Simulation summary

formula	symmetry	system	functional	result
ScAl3	Pm-3m	nitrogen in an interstitial position, lowest-energy site, N coordinated by 4 Al and 2 Sc	r²SCAN	shortest N-Al distance 2.01 Å; shortest N-Sc distance 2.17 Å; distance of N from the nearest ideal Al site 2.04 Å
Al	Fm-3m	F-N complex (off-center substitutional F at the Al site, interstitial N), 108-site supercell, F–N distance 2.72 Å, no shared host neighbors, F coordinated by 3 Al and N by 3 Al	r²SCAN	shortest N-Al distance 1.81 Å